Computed values

Within HSE06+D3, ZrSn2S2Se4 (C2/m) is found to have a volume of 25.6 Å3/atom.

Within HSE12s, RuCu8 (I4/mmm) is found to have a volume of 12.3 Å3/atom.